Calculated properties

We ran r2SCAN+rVV10 on Mg7Zr3As4Se6 in R-3m (no spin) and found that its average volume per atom is 20 Å³ per atom.